Simulation summary

crystal, case, theory, remark, E_B(C 1s) + Φ(adsorbate-free surface) − E_B(C 1s of C bonded to 4 H in gas-phase CH4) [eV]
pristine Rh(111), "C atom (in C5H7CuO2; bonded to O and 2 C; one of 2 alike) of the adsorbed product of the step Cu(acac)2 → Cu(acac)* + acac*, adsorption density 1.01 nm⁻²", RPBE ΔSCF on r2SCAN+rVV10 geometries, not checked against measurements; the product may have lower forms, -0.08
pristine Mo(110), "C atom (in C10H9Ni; bonded to H and 2 C, and to Mo of the surface; one of 3 alike) of reacted NiCp2 (split into C10H9Ni (on Mo) and H (on Mo)), adsorption density 0.89 nm⁻²", PBEsol ΔSCF on r2SCAN+rVV10 geometries, not checked against measurements; other products may be lower, -2.11